DFT results

| Compound | Space group | Case | Method | Wire-grid extinction ratio (ER) at λ = 193 nm [dB] | Wire-grid polarizer transmittance at 193 nm [%] |
|---|---|---|---|---|---|
| intermetallic Ba₃AgCd₂In | Cmcm, No. 63 | - | Meep, on r2SCAN | 1.2 | 15 |
| thorium cobalt antimonide (Th₄Co₃Sb₈) | P4̄2m, No. 111 | gap: HSE06, wavelength: 193, period: 100, width: 30, height: 150 | Meep, on r2SCAN+rVV10 | 19.8 | 30 |